Compound, Space group, Case, measured, Method, Result
SnGe4Si, P3m1, -, -, DFT-r2SCAN, lattice constant a 4.095 Å; lattice constant c 10.02 Å
V₂MoPd, -, "(110)-cut slab, slab thickness of about 11 Å", -, DFT-PBEsol, lattice constant a 4.335 Å; lattice constant b 5.965 Å; mean distance to the nearest neighbour 2.527 Å; height between the outermost atoms 8.549 Å
Sc₈S, "P6̄2m, hexagonal", -, -, DFT-r2SCAN, lattice constant a 8.227 Å; lattice constant c 3.500 Å; density 3.171 g/cm³; mean distance to the nearest neighbour 2.901 Å; mean distance from S to its 6 nearest neighbours 2.700 Å
La3AlO, Cmcm, -, -, DFT-r2SCAN, lattice constant a 3.881 Å; lattice constant b 13.05 Å; lattice constant c 10.22 Å
Y₂MnZrS₆, "R3, rhombohedral", -, -, DFT-r2SCAN, lattice constant a 6.670 Å; lattice constant c 17.89 Å
MgCd₂ZnTe₄, "Pmm2, orthorhombic", "Be at the Mg position, substituted fraction x = 1/4", -, DFT-r2SCAN, lattice constant a 4.499 Å; lattice constant b 8.999 Å; lattice constant c 6.387 Å; mean distance from the doped site to its 4 nearest neighbours 2.502 Å; change in volume per atom -2.396 %
Rb₂RhCo₂S₄, "Fmmm, orthorhombic", "Fe at the Co position, substituted fraction x = 1/8", -, DFT-HSE06, lattice constant a 5.829 Å; lattice constant b 10.13 Å; lattice constant c 14.33 Å; mean distance from the doped site to its 4 nearest neighbours 2.255 Å; change in volume per atom 0.310 %
K3N, P63/mcm, "O substituting for N, 1 in 6", -, DFT-r2SCAN, lattice constant a 7.749 Å; lattice constant c 7.212 Å; mean distance from the doped site to its 6 nearest neighbours 2.611 Å; change in volume per atom 0.343 %
B₄NP₂As, "Cm, monoclinic", "Zn at the B position (next to 3 As and 1 P), substituted fraction x = 1/16", -, DFT-r2SCAN, lattice constant a 5.894 Å; lattice constant b 2.995 Å; lattice constant c 10.79 Å; mean distance from the doped site to its 4 nearest neighbours 2.202 Å; change in volume per atom 3.781 %
HgGeTe, "P3m1, trigonal", "Ga at the Hg position, 25% Ga substitution", -, r2SCAN+rVV10, lattice constant a 4.102 Å; lattice constant c 5.259 Å; mean distance from the doped site to its 6 nearest neighbours 2.920 Å; change in volume per atom -5.337 %
La2AuGe, P21/m, -, -, DFT-r2SCAN, lattice constant a 6.155 Å; lattice constant b 4.505 Å; lattice constant c 8.601 Å
Ti2CoIn, P-1, -, -, DFT-r2SCAN, lattice constant a 3.088 Å; lattice constant b 6.469 Å; lattice constant c 6.933 Å
La₂AsSb, "R3̄m, rhombohedral", -, -, DFT-r2SCAN, lattice constant a 4.498 Å; lattice constant c 22.19 Å
Ni₃Au₂In₂, "R3̄m, rhombohedral", -, -, DFT-r2SCAN, lattice constant a 4.340 Å; lattice constant c 20.23 Å; density 12.07 g/cm³; mean distance to the nearest neighbour 2.568 Å; shortest distance between two atoms 2.533 Å
InAl3P3As, P1, -, -, DFT-r2SCAN, lattice constant a 3.978 Å; lattice constant b 6.895 Å; lattice constant c 6.899 Å
H₂CdO₂, "Cm, monoclinic", "Ga at the Cd position, substituted fraction x = 1/6", -, DFT-r2SCAN, lattice constant a 6.494 Å; lattice constant b 10.18 Å; lattice constant c 3.415 Å; mean distance from the doped site to its 6 nearest neighbours 2.019 Å; change in volume per atom -1.595 %
α-PbO2-type GeO₂, -, "vanadium at the Ge position, substituted fraction x = 1/8", -, DFT-r2SCAN, lattice constant a 4.326 Å; lattice constant b 5.326 Å; lattice constant c 4.797 Å; mean distance from the doped site to its 6 nearest neighbours 1.919 Å; change in volume per atom 0.912 %
Mg₇Sc, "I4/mmm, tetragonal", -, -, DFT-r2SCAN, lattice constant a 4.502 Å; lattice constant c 17.96 Å
TaSn4S6Se4, P3m1, "P substituting for S (site 6 of 6), 1 in 18", -, r2SCAN+D3(BJ), lattice constant a 3.672 Å; lattice constant c 29.96 Å; mean distance from the doped site to its 3 nearest neighbours 2.559 Å; change in volume per atom -0.744 %
La₅AgPb₃, "P6₃/mcm, hexagonal", "Ca at the La position (14-fold site), substituted fraction x = 1/20", -, DFT-r2SCAN, lattice constant a 9.814 Å; lattice constant c 7.023 Å; mean distance from the doped site to its 14 nearest neighbours 3.737 Å; change in volume per atom -0.270 %
In₂B₂As₃Sb, "P1, triclinic", -, -, DFT-r2SCAN, lattice constant a 3.804 Å; lattice constant b 6.752 Å; lattice constant c 7.046 Å; density 5.787 g/cm³; mean distance to the nearest neighbour 2.259 Å; mean distance from In to its 4 nearest neighbours 2.655 Å
BaCaPt, "P4/nmm, tetragonal", -, -, DFT-r2SCAN, lattice constant a 4.812 Å; lattice constant c 8.115 Å; density 6.584 g/cm³; mean distance to the nearest neighbour 3.118 Å; shortest distance between two atoms 2.995 Å
gamma-CaSO₄, "P6₄22, hexagonal", -, "a = 6.97, c = 6.303 Å (γ (soluble anhydrite), hexagonal, may retain under 0.05 H2O)", DFT-HSE06, lattice constant a 7.000 Å; lattice constant c 6.313 Å
LuIr₃B₂, "P6/mmm, hexagonal", "Sc at the Lu position, substituted fraction x = 1/6", -, DFT-r2SCAN, lattice constant a 5.420 Å; lattice constant c 3.093 Å; mean distance from the doped site to its 20 nearest neighbours 3.110 Å; change in volume per atom -0.372 %